First-principles data

Within DFT (PBEsol), orthorhombic HfSnGe2O8 (Cmm2) (+0.75% biaxial strain in the (001) plane) is found to have a unit cell dimension a of 6.547 Å, a cell length b of 6.586 Å, a unit-cell parameter c of 6.096 Å, a mass density of 7.207 g/cm3, a nearest-neighbor distance averaged over all atoms of 1.932 Å and a minimum first-shell distance around Ge of 1.898 Å.

Within DFT (LDA), monoclinic Ge2Si4C (Cm) (-2% biaxial strain in the (010) plane) is found to have a unit cell dimension a of 11.89 Å, a cell length b of 3.674 Å, a unit-cell parameter c of 10.69 Å, a mass density of 3.851 g/cm3, a nearest-neighbor distance averaged over all atoms of 2.091 Å and a minimum first-shell distance around Ge of 1.959 Å.

stannite Cu2ZnSnS4 (-2% uniaxial strain along [001]) was studied in DFT (PBE), where its unit cell dimension a equals 5.509 Å, its unit-cell parameter c equals 10.75 Å, its mass density equals 4.472 g/cm3, its nearest-neighbor distance averaged over all atoms equals 2.342 Å, its minimum first-shell distance around Zn equals 2.372 Å and its maximum first-shell Zn–neighbour separation r_max equals 2.372 Å. Measurements on unstrained Cu2ZnSnS4 (kesterite, I-42m) find a = 5.427, c = 10.848 Å (powder, X-ray diffraction) and a density of 4.54 g/cm³ (powder, measured density, not X-ray, direct density measurement).

monoclinic Ni4GeSi3 (Pm) (+1.2% biaxial strain in the (010) plane) was studied in DFT (PBE), where its unit cell dimension a equals 5.269 Å, its cell length b equals 3.350 Å, its unit-cell parameter c equals 5.740 Å, its mass density equals 6.419 g/cm3, its nearest-neighbor distance averaged over all atoms equals 2.308 Å and its minimum first-shell distance around Ni equals 2.285 Å.